Simulation summary

[PBEsol] Ta2Pd3 (I4/mmm), (110) surface, 6.0 Å film: surface formation energy = 2.39 J m⁻²
[PBEsol] In₅N₂PAs₂ (#44), neutral nitrogen vacancy (VN), 30-atom supercell, referenced to the pure elements: defect formation energy = 0.87 eV